{"compound": "TlPbI2Br", "space_group": "Pmmm", "method": "GGA-PBEsol", "a-axis lattice constant [Å]": 4.306, "length of lattice vector b [Å]": 5.698, "c lattice constant [Å]": 8.334, "D_calc [g cm⁻³]": 6.052, "nearest-neighbor distance averaged over all atoms [Å]": 3.220, "closest interatomic contact involving lead [Å]": 2.849}
{"compound": "CoAg2Al", "space_group": "P3m1", "system": "at 10 GPa", "method": "GGA-PBEsol", "a-axis lattice constant [Å]": 2.742, "c lattice constant [Å]": 8.403, "D_calc [g cm⁻³]": 9.157, "nearest-neighbor distance averaged over all atoms [Å]": 2.514}
{"compound": "Ga₄TeSe₃", "space_group": "P3m1", "system": "uniaxially strained by -2.4% along [112̄0]", "method": "PBE+D3(BJ)", "a-axis lattice constant [Å]": 3.850, "c lattice constant [Å]": 16.19, "D_calc [g cm⁻³]": 5.218, "nearest-neighbor distance averaged over all atoms [Å]": 2.484, "shortest Ga–neighbor distance in the first coordination shell [Å]": 2.443, "largest Ga–ligand distance in the first coordination shell [Å]": 2.618}
{"compound": "K₂Fe₆O₇", "space_group": "Pnnm", "method": "PBE+U", "a-axis lattice constant [Å]": 10.81, "length of lattice vector b [Å]": 10.86, "c lattice constant [Å]": 3.661}
{"compound": "Ba₂ZrPbO₆", "space_group": "P4/mmm", "method": "GGA-PBE", "a-axis lattice constant [Å]": 6.041, "c lattice constant [Å]": 4.292, "D_calc [g cm⁻³]": 7.093, "nearest-neighbor distance averaged over all atoms [Å]": 2.292}
{"compound": "SbGaSeTe₂", "space_group": "R3m", "method": "PBE+D3(BJ)", "a-axis lattice constant [Å]": 4.052, "c lattice constant [Å]": 28.50, "D_calc [g cm⁻³]": 6.460, "nearest-neighbor distance averaged over all atoms [Å]": 2.845}
{"compound": "CrCoHgZn", "space_group": "P4mm", "system": "at p = 8 GPa", "method": "GGA-PBEsol", "a-axis lattice constant [Å]": 3.065, "c lattice constant [Å]": 5.804, "D_calc [g cm⁻³]": 11.48, "nearest-neighbor distance averaged over all atoms [Å]": 2.530, "mean distance d_avg of the 9 nearest atoms from the Co site [Å]": 2.566}
{"compound": "InGa₂Al₃N₆", "space_group": "P3m1", "method": "GGA-PBEsol", "a-axis lattice constant [Å]": 3.199, "c lattice constant [Å]": 15.64, "D_calc [g cm⁻³]": 5.022, "nearest-neighbor distance averaged over all atoms [Å]": 1.926, "shortest N–neighbor distance in the first coordination shell [Å]": 1.873, "largest N–ligand distance in the first coordination shell [Å]": 2.175}
{"compound": "Ga₂PAs", "space_group": "P3m1", "method": "GGA-PBEsol", "a-axis lattice constant [Å]": 3.909, "c lattice constant [Å]": 6.446, "D_calc [g cm⁻³]": 4.777, "nearest-neighbor distance averaged over all atoms [Å]": 2.381, "shortest Ga–neighbor distance in the first coordination shell [Å]": 2.363, "largest Ga–ligand distance in the first coordination shell [Å]": 2.454}
{"compound": "NbTi₃O₈", "space_group": "C222", "method": "GGA-PBE", "a-axis lattice constant [Å]": 5.465, "length of lattice vector b [Å]": 9.716, "c lattice constant [Å]": 5.466, "D_calc [g cm⁻³]": 4.172, "nearest-neighbor distance averaged over all atoms [Å]": 1.968}
{"compound": "CuCrTiS4", "space_group": "Imma", "method": "r²SCAN", "a-axis lattice constant [Å]": 6.976, "length of lattice vector b [Å]": 7.092, "c lattice constant [Å]": 9.910, "D_calc [g cm⁻³]": 3.952, "nearest-neighbor distance averaged over all atoms [Å]": 2.303, "shortest Cu–neighbor distance in the first coordination shell [Å]": 2.256, "lab value": "CuCrTiS4 (spinel, Fd-3m): density = 3.93 g/cm³ (X-ray density)"}
{"compound": "BaPbPBr", "space_group": "Pmm2", "method": "r²SCAN", "a-axis lattice constant [Å]": 4.264, "length of lattice vector b [Å]": 5.275, "c lattice constant [Å]": 7.950, "D_calc [g cm⁻³]": 4.229, "nearest-neighbor distance averaged over all atoms [Å]": 2.915}
{"compound": "MgZnO₂", "space_group": "P3m1", "system": "biaxially strained by +2% in the (0001) plane", "method": "LDA", "a-axis lattice constant [Å]": 3.292, "c lattice constant [Å]": 14.84, "D_calc [g cm⁻³]": 4.354, "nearest-neighbor distance averaged over all atoms [Å]": 1.964, "shortest Zn–neighbor distance in the first coordination shell [Å]": 1.965, "largest Zn–ligand distance in the first coordination shell [Å]": 1.989}
{"compound": "GeSiO₄", "space_group": "P2₁/c", "system": "biaxially strained by +1.2% in the (010) plane", "method": "GGA-PBE", "a-axis lattice constant [Å]": 5.233, "length of lattice vector b [Å]": 4.322, "c lattice constant [Å]": 5.232, "D_calc [g cm⁻³]": 5.075, "nearest-neighbor distance averaged over all atoms [Å]": 1.809, "shortest Si–neighbor distance in the first coordination shell [Å]": 1.779}
{"compound": "MnFe₂Ni₉", "space_group": "P4/mmm", "system": "biaxially strained by +1.6% in the (001) plane", "method": "GGA-PBEsol", "a-axis lattice constant [Å]": 3.552, "c lattice constant [Å]": 10.29, "D_calc [g cm⁻³]": 8.892, "nearest-neighbor distance averaged over all atoms [Å]": 2.458, "shortest Mn–neighbor distance in the first coordination shell [Å]": 2.491, "largest Mn–ligand distance in the first coordination shell [Å]": 2.511}
{"compound": "AgIn₄AuSn₄", "space_group": "C2", "system": "biaxially strained by +1.6% in the (010) plane", "method": "GGA-PBEsol", "a-axis lattice constant [Å]": 6.527, "length of lattice vector b [Å]": 11.72, "c lattice constant [Å]": 6.465, "D_calc [g cm⁻³]": 8.320, "nearest-neighbor distance averaged over all atoms [Å]": 2.845, "shortest Ag–neighbor distance in the first coordination shell [Å]": 2.847}